{"compound": "Ta2V3W", "space_group": "R-3m", "system": "+2% biaxial strain in the (11-20) plane", "method": "r2SCAN+D3(BJ)-ATM", "E_strain [meV atom⁻¹]": 12.96, "average of the two in-plane principal stresses (tension taken as positive) [GPa]": 6.539}
{"compound": "Ge4STe3", "space_group": "R3m", "system": "(0001) in-plane biaxial strain of -0.5%", "method": "OFR2", "E_strain [meV atom⁻¹]": 0.300, "average of the two in-plane principal stresses (tension taken as positive) [GPa]": -0.345}
{"compound": "Pb4Cu4TeSSe4", "space_group": "P-1", "system": "(100) in-plane biaxial strain of +1.2%", "method": "MACE-MPA-0 (machine-learned potential)", "E_strain [meV atom⁻¹]": 0.761, "average of the two in-plane principal stresses (tension taken as positive) [GPa]": 0.405}
{"compound": "Ba2LaRuO6", "space_group": "R-3", "system": "uniaxial strain ∥ [0001]: +1%", "method": "MACE-MPA-0+D3(BJ) (machine-learned potential)", "E_strain [meV atom⁻¹]": 0.505, "uniaxial tensile stress (negative in compression) [GPa]": 1.002}
{"compound": "Au5Sn", "space_group": "R32", "system": "sheared by +4.5% between the [0001] and [1-100] axes", "method": "MS-PBEl", "remark": "doubtful", "E_strain [meV atom⁻¹]": 4.013}
{"compound": "La8P3NS3", "space_group": "R-3m", "system": "+2% biaxial strain in the (10-10) plane, other dimensions held", "method": "PET-OMat-S (machine-learned potential)", "E_strain [meV atom⁻¹]": 10.94, "average of the two in-plane principal stresses (tension taken as positive) [GPa]": 3.011}
{"compound": "Ag3PSe4", "space_group": "Pmn21", "system": "(001) in-plane biaxial strain of +3%", "method": "PET-OMat-S+D3(BJ) (machine-learned potential)", "E_strain [meV atom⁻¹]": 10.14, "average of the two in-plane principal stresses (tension taken as positive) [GPa]": 2.230}
{"compound": "CuInTe2", "space_group": "Pmn21", "system": "(001) in-plane biaxial strain of +3%", "method": "DFT-PBEsol", "E_strain [meV atom⁻¹]": 8.306, "average of the two in-plane principal stresses (tension taken as positive) [GPa]": 1.430}
{"compound": "Zr2Pd2InP", "space_group": "I-42d", "system": "(100) in-plane biaxial strain of +2.25%", "method": "PET-MAD-S 1.6 (machine-learned potential)", "E_strain [meV atom⁻¹]": 8.732, "average of the two in-plane principal stresses (tension taken as positive) [GPa]": 3.162}
{"compound": "MnAl6", "space_group": "Cmcm", "system": "-2.4% strain along [010], no Poisson relaxation", "method": "PET-OMat-S (machine-learned potential)", "E_strain [meV atom⁻¹]": 5.352, "uniaxial tensile stress (negative in compression) [GPa]": -4.781}
{"compound": "Y2TaCo2", "space_group": "Immm", "system": "-1.5% biaxial strain in the (001) plane", "method": "SevenNet-0 (machine-learned potential)", "E_strain [meV atom⁻¹]": 4.172, "average of the two in-plane principal stresses (tension taken as positive) [GPa]": -2.354}
{"compound": "6H-ZnS", "space_group": "P63mc", "system": "-2% biaxial strain in the (10-10) plane", "method": "DFT (r2SCAN)", "E_strain [meV atom⁻¹]": 7.355, "average of the two in-plane principal stresses (tension taken as positive) [GPa]": -2.926}
{"compound": "Ag5Pd3Al", "space_group": "Imm2", "system": "-1.2% biaxial strain in the (010) plane", "method": "EAM (force field)", "E_strain [meV atom⁻¹]": 2.785, "average of the two in-plane principal stresses (tension taken as positive) [GPa]": -2.339}
{"compound": "MgCdZn2O4", "space_group": "Pm", "system": "(010) in-plane biaxial strain of +2%", "method": "MACE-MPA-0 (machine-learned potential)", "E_strain [meV atom⁻¹]": 5.408, "average of the two in-plane principal stresses (tension taken as positive) [GPa]": 3.302}
{"compound": "Hg3TeSe2", "space_group": "Cmc21", "system": "-3% strain along [001], no Poisson relaxation", "method": "Stillinger-Weber (force field)", "E_strain [meV atom⁻¹]": 6.391, "uniaxial tensile stress (negative in compression) [GPa]": -2.297}
{"compound": "La2InO2", "space_group": "I4/mmm", "system": "(001) in-plane biaxial strain of +0.8%", "method": "PET-OMAD-S (machine-learned potential)", "E_strain [meV atom⁻¹]": 1.282, "average of the two in-plane principal stresses (tension taken as positive) [GPa]": 1.117}
{"compound": "pyrite-type PbO2", "space_group": "Pa-3", "system": "uniaxial strain ∥ [001]: +1.5%", "method": "DFT-PBEsol", "E_strain [meV atom⁻¹]": 1.149, "uniaxial tensile stress (negative in compression) [GPa]": 1.988}
{"compound": "CaRuO4", "space_group": "I41/amd", "system": "(001) in-plane biaxial strain of -3%", "method": "MACE-MPA-0 (machine-learned potential)", "E_strain [meV atom⁻¹]": 10.49, "average of the two in-plane principal stresses (tension taken as positive) [GPa]": -3.917}
{"compound": "GeSi5", "space_group": "P3m1", "system": "+1.2% uniaxial strain along [11-20]", "method": "DFT (LDA)", "E_strain [meV atom⁻¹]": 1.471, "uniaxial tensile stress (negative in compression) [GPa]": 1.949}
{"compound": "ilmenite-type ZnSiO3", "space_group": "R-3", "system": "+2.4% uniaxial strain along [0001]", "method": "DFT-PBEsol", "E_strain [meV atom⁻¹]": 4.087, "uniaxial tensile stress (negative in compression) [GPa]": 6.320}
{"compound": "Ga7N2P2As3", "space_group": "R3m", "system": "sheared by +3.6% between the [0001] and [1-100] axes", "method": "DFT-PBEsol", "E_strain [meV atom⁻¹]": 3.251, "σ_shear [GPa]": 1.573}
{"compound": "SC16 GaAs", "space_group": "Pa-3", "system": "+2.4% biaxial strain in the (001) plane", "method": "r2SCAN+D3(BJ)-ATM", "E_strain [meV atom⁻¹]": 10.94, "average of the two in-plane principal stresses (tension taken as positive) [GPa]": 3.417}
{"compound": "In5GaAl2N2P6", "space_group": "Cm", "system": "uniaxial strain ∥ [001]: -1%", "method": "DFT-PBEsol", "E_strain [meV atom⁻¹]": 0.589, "uniaxial tensile stress (negative in compression) [GPa]": -0.832}
{"compound": "SrHg2InBi", "space_group": "C2/m", "system": "(010) in-plane biaxial strain of -1%", "method": "vdW-DF", "E_strain [meV atom⁻¹]": 0.924, "average of the two in-plane principal stresses (tension taken as positive) [GPa]": -0.522}
{"compound": "TiNiAl6", "space_group": "C2", "system": "-2.4% strain along [100], no Poisson relaxation", "method": "MEAM (force field)", "E_strain [meV atom⁻¹]": 5.284, "uniaxial tensile stress (negative in compression) [GPa]": -4.790}
{"compound": "Heusler Co2FeSi", "system": "+3% strain along [111], no Poisson relaxation", "method": "PET-OMat-S (machine-learned potential)", "E_strain [meV atom⁻¹]": 9.605, "uniaxial tensile stress (negative in compression) [GPa]": 8.936}
{"compound": "Rb3KCa2Pb2", "space_group": "Pm", "system": "(100) in-plane biaxial strain of +1%", "method": "DFT-PBEsol", "E_strain [meV atom⁻¹]": 0.383, "average of the two in-plane principal stresses (tension taken as positive) [GPa]": 0.153}
{"compound": "Ca3WO6", "space_group": "P21/c", "system": "(100) in-plane biaxial strain of +1%", "method": "DFT-PBEsol", "E_strain [meV atom⁻¹]": 1.691, "average of the two in-plane principal stresses (tension taken as positive) [GPa]": 2.359}
{"compound": "BaYb2NiO5", "space_group": "Immm", "system": "uniaxial strain ∥ [001]: +1.5%", "method": "DFT-PBEsol", "remark": "doubtful", "E_strain [meV atom⁻¹]": 1.776, "uniaxial tensile stress (negative in compression) [GPa]": 2.953}
{"compound": "ε-Fe", "system": "sheared by +3.6% between the [11-20] and [1-100] axes", "method": "PET-OMAD-S (machine-learned potential)", "E_strain [meV atom⁻¹]": 7.337, "σ_shear [GPa]": 6.711}
{"compound": "Ba6ZrO8", "space_group": "Fm-3m", "system": "sheared by +4.5% between the [110] and [001] axes", "method": "rigid-ion Morse (force field)", "E_strain [meV atom⁻¹]": 3.374, "σ_shear [GPa]": 1.140}
{"compound": "rutile VO2", "space_group": "P42/mnm", "system": "-0.75% uniaxial strain along [110]", "method": "MACE-MPA-0 (machine-learned potential)", "E_strain [meV atom⁻¹]": 0.533, "uniaxial tensile stress (negative in compression) [GPa]": -2.220}